{"compound": "orthorhombic BeCeH₅", "space_group": "Imm2", "method": "DFT (r2SCAN)", "field gradient Vzz (Be) [×10²¹ V/m²]": 0.34, "field gradient's asymmetry (Be)": 0.07, "quadrupole coupling size (Be) [MHz]": 0.433, "highest NQR line (Be) [MHz]": 0.217}
{"compound": "hexagonal Au₂PdMg₃La₃", "space_group": "P6̄2m", "method": "DFT (r2SCAN)", "field gradient Vzz (La) [×10²¹ V/m²]": -1.71, "field gradient's asymmetry (La)": 0.67, "quadrupole coupling size (La) [MHz]": 8.52, "highest NQR line (La) [MHz]": 1.74, "field gradient Vzz (Mg) [×10²¹ V/m²]": 0.50, "field gradient's asymmetry (Mg)": 0.62}
{"compound": "rhombohedral ordered ZrGa₀.₅Al₁.₅", "space_group": "R3̄m", "method": "DFT (r2SCAN)", "field gradient Vzz (Zr) [×10²¹ V/m²]": -0.17, "field gradient's asymmetry (Zr)": 0.00, "quadrupole coupling size (Zr) [MHz]": 0.720, "highest NQR line (Zr) [MHz]": 0.216, "field gradient Vzz (Ga) [×10²¹ V/m²]": 1.62, "field gradient's asymmetry (Ga)": 0.00}
{"compound": "BiGaAlSe4", "space_group": "P4/nnc", "method": "r2SCAN+rVV10", "field gradient Vzz (Bi) [×10²¹ V/m²]": -86.2, "field gradient's asymmetry (Bi)": 0.00, "quadrupole coupling size (Bi) [MHz]": 880, "highest NQR line (Bi) [MHz]": 147, "field gradient Vzz (Ga) [×10²¹ V/m²]": -1.66, "field gradient's asymmetry (Ga)": 0.28}